| Crystal | Symmetry | Case | Functional | Substitution energy [eV] |
|---|---|---|---|---|
| monoclinic Zn3In2Ge3N8 | Pm | O replacing N (ON) (site 2 of 8), 1/16 substitution | DFT (r2SCAN) | -0.93 |